First-principles data

| formula | theory | calculated lowest direct bandgap [eV] | measured |
|---|---|---|---|
| B1 BaS | GW (G0W0 from PBEsol) | 3.524 | smallest direct gap 3.94 eV (NaCl structure, 2 K, at X) |